| crystal | system | method | remark | result |
|---|---|---|---|---|
| Si(100)-2×1 with the dangling bond of every dimer atom saturated by one F | etch step (*O)2(*SiF)SiF + HF(g) → (*O)2SiF2 + *SiHF (HF breaking the Si-Si dimer bond; O inserted in two of its back bonds), A_cell = 1.18 nm² | RPBE//r2SCAN+rVV10 | r2SCAN+rVV10 missed its lab check on barriers | activation barrier (from the adsorbed state) 1.61 eV; transition-state energy (relative to the separated reactants) 1.67 eV; reverse barrier 3.09 eV; overall barrier (largest rise from any state to a later one) 1.67 eV |
| pristine RuAl(110) surface | etch step HF(g) → F (on 1 Al) + H (on 1 Al and 2 Ru) (HF breaking its H-F bond), 1.00 nm² slab cell | RPBE//r2SCAN+rVV10 | not checked against measurements; its electronic state is in doubt; r2SCAN+rVV10's magnetism here may be an artefact | activation barrier (from the adsorbed state) 0.30 eV; transition-state energy (relative to the separated reactants) 0.28 eV; reverse barrier 1.29 eV |
| α-cristobalite SiO2(101) with 4.9 single silanols per nm² | etch step (*CH2)(*O)2SiF + H2O(g) → (*CH2)(*O)SiF(OH) + *OH (H2O breaking the Si-O back bond; CH2 in place of one of the site's O neighbours), 1.63 nm² cell | r2SCAN+rVV10 | this method missed its lab check on barriers; a higher saddle may lie on the way | activation barrier (from the adsorbed state) 1.71 eV; transition-state energy (relative to the separated reactants) 1.04 eV; reverse barrier 1.14 eV |
| β-Si₃N₄(0001) with Si-H and NH surface densities of 6.0 and 6.0 nm⁻² | reaction N-H* + HfCl4 → N-HfCl3* + HCl, in-plane cell area 1.50 nm² | r2SCAN+rVV10 | this method missed its lab check on barriers; a lower path may exist | activation barrier (from the adsorbed state) 2.17 eV; transition-state energy (relative to the separated reactants) 1.51 eV |
| bare α-Al2O3(0001) | ligand transfer O* + NbF5 → O-NbF4* + F*, which hands F to a top Al atom (originally bonded to 3 O), 1.37 nm² cell | ωB97M-V//r2SCAN+rVV10 | not checked against measurements; a higher saddle may lie on the way | activation barrier (from the adsorbed state) 0.11 eV; transition-state energy (relative to the separated reactants) -4.29 eV; reverse barrier 0.15 eV; overall barrier (largest rise from any state to a later one) 0.11 eV |
| OH-covered Cu₂O(100) (5.6 bridging OH per nm²), a model for native Cu oxide | reaction C2H5O* + H2 → EtOH + H* at a full inhibitor layer of ethanol (bound by EtOH + OH* → C2H5O* + H2O; 5.6 per nm²), in-plane cell area 1.43 nm² | HSE06-D3(BJ)//r2SCAN+rVV10 | r2SCAN+rVV10 missed its lab check on layers' densities and losses | activation barrier (from the adsorbed state) 1.19 eV; transition-state energy (relative to the separated reactants) 1.13 eV; reaction energy (from the separated reactants to the separated products) 0.20 eV |
| otherwise clean 2×2 adatom reconstruction of Ge(111) | reaction Cl* + H* → HCl(g) (recombinative desorption) at an adatom and the nearest rest atom (Ge-Cl and Ge-H), in-plane supercell area 1.66 nm² | rev-vdW-DF2//r2SCAN+rVV10 | r2SCAN+rVV10 missed its lab check on barriers | activation barrier 1.01 eV; reverse barrier (from the adsorbed products) 0.14 eV; overall barrier (largest rise from any state to a later one, desorption included) 1.14 eV |
| bare Ru(0001) | reaction OctSH → C8H17S* + H* (by C-H scission; OctSH = 1-octanethiol), 1.57 nm² cell | RPBE//r2SCAN+rVV10 | r2SCAN+rVV10 missed its lab check on barriers; crowded by its periodic images | activation barrier (from the adsorbed state) 0.82 eV |
| Si₀.₅Ge₀.₅(100)-(2×1):H (one H per dimer atom) | etch step (*GeH)(*Si)2SiH + HF(g) → (*GeH)(*Si)SiHF + *SiH (HF breaking the Si-Si back bond), Si site with initial bond lengths Si–H 1.49 Å, Si–Si 2.35 and 2.36 Å, Si–Ge 2.46 Å, cleavage of the 2.36 Å bond, 1.22 nm² surface cell | r2SCAN+rVV10 | this method missed its lab check on barriers; one random arrangement of the alloy | activation barrier (from the adsorbed state) 1.59 eV; transition-state energy (relative to the separated reactants) 1.35 eV; reverse barrier 1.96 eV |
| bare rutile SnO2(110) | ligand transfer O* + SO2Cl2 → O-SO2Cl* + Cl*, which hands Cl to a top Sn atom (originally bonded to 5 O), 1.29 nm² cell | r2SCAN+rVV10 | not checked against measurements; a higher saddle may lie on the way; sensitive to the slab's thickness; the barrier may be largely the molecule's release from another site | activation barrier (from the adsorbed state) 1.20 eV; transition-state energy (relative to the separated reactants) -0.04 eV; reverse barrier 2.45 eV; overall barrier (largest rise from any state to a later one) 1.20 eV |
| bare m-HfO₂(-111) surface | etch step *Hf + *OH + HBr(g) → *Hf-Br + H2O(g) (HBr turning OH into H2O; once the site has reacted with 1 HBr), 1.31 nm² slab cell | RPBE//r2SCAN+rVV10 | not checked against measurements | activation barrier (from the adsorbed state) 0.10 eV; transition-state energy (relative to the separated reactants) 0.20 eV; reverse barrier (from the adsorbed products) 0.36 eV |
| bare Si(001)-2×1 surface with one As atom buried just below the reaction site | reaction BH3(g) → BH2* + H* (dissociative adsorption) at the two atoms of one dimer (bare Si and bare Si), in-plane supercell area 2.36 nm² | r2SCAN+rVV10 | this method missed its lab check on barriers | activation barrier (from the adsorbed state) 0.15 eV; transition-state energy (relative to the separated reactants) -1.90 eV; reverse barrier 0.05 eV |
| NH₂/H-terminated AlN(10-10), with one NH₂ per surface Al and one H per surface N | reaction N-H* + MgCp2 → N-Mg(C5H5)* + CpH (first ligand exchange), in-plane supercell area 0.93 nm² | ωB97M-V//r2SCAN+rVV10 | r2SCAN+rVV10 missed its lab check on barriers; a higher saddle may lie on the way | activation barrier (from the adsorbed state) 1.14 eV; transition-state energy (relative to the separated reactants) -0.04 eV; reverse barrier (from the adsorbed products) 0.34 eV; overall barrier (largest rise from any state to a later one, desorption included) 1.29 eV |
| clean (110) facet of Mo | reaction C2H3O* + H2 → C2H4O + H* at a full inhibitor layer of acetic acid (bound by AcOH → C2H3O* + O* + ½ H2; 3.9 per nm²), in-plane cell area 1.54 nm² | optB88-vdW//r2SCAN+rVV10 | r2SCAN+rVV10 missed its lab check on layers' densities and losses | activation barrier (from the adsorbed state) 0.50 eV; transition-state energy (relative to the separated reactants) 0.41 eV; reaction energy (from the separated reactants to the adsorbed products) -0.32 eV; reaction energy (from the separated reactants to the separated products) 0.93 eV; reaction energy (from the separated reactants to the separated products, with the surface annealed) 0.81 eV; desorption energy of the gaseous product 1.26 eV |